Calculated properties

TiNbGe4 (Amm2, no. 38), (010) surface, 3.7 Å thick layer
functional: GGA-PBE
work function: 4.51 eV